First-principles data

r2SCAN+rVV10 and r2SCAN gives CH4LiN3 (P21/c) a strongest Raman line of 3162 cm-1, a strongest Raman line percent of area of 20, a strongest Raman line efficiency of 130 ×10⁻⁹ per cm per sr, a total Raman efficiency of 680 ×10⁻⁹ per cm per sr and a mean electronic permittivity of 2.82.